substitutional Ni on W sites at the (112)[1-10] symmetric tilt grain boundary of C11b-WSi<sub>2</sub>, one solute atom per 0.82 nm² by RPBE (remark: not checked against measurements) => solute binding energy at the most stable site relative to a substitutional site in bulk WSi<sub>2</sub>, negative if bound -0.45 eV